crystal & symmetry & case & functional & result \\
\hline
Y3Ir2Al9 & Immm & 193Ir Mössbauer spectrum & r2SCAN & Mössbauer quadrupole splitting of iridium 2.75 mm/s; zz component of the Ir electric-field-gradient tensor in its principal axis system 15.5 ×10²¹ V/m²; asymmetry parameter of the electric field gradient at Ir 0.97 \\
Cu6Au & R-3m & 197Au Mössbauer spectrum & r2SCAN & Mössbauer quadrupole splitting of gold -0.37 mm/s; zz component of the Au electric-field-gradient tensor in its principal axis system -3.47 ×10²¹ V/m²; asymmetry parameter of the electric field gradient at Au 0.00 \\
Sc4NiIr2 & R-3m & 193Ir Mössbauer spectrum & r2SCAN & Mössbauer quadrupole splitting of iridium -0.19 mm/s; zz component of the Ir electric-field-gradient tensor in its principal axis system -1.20 ×10²¹ V/m²; asymmetry parameter of the electric field gradient at Ir 0.00 \\
Ba4IrGa & C2/c & 193Ir Mössbauer spectrum & r2SCAN & Mössbauer quadrupole splitting of iridium -2.16 mm/s; zz component of the Ir electric-field-gradient tensor in its principal axis system -13.9 ×10²¹ V/m²; asymmetry parameter of the electric field gradient at Ir 0.22 \\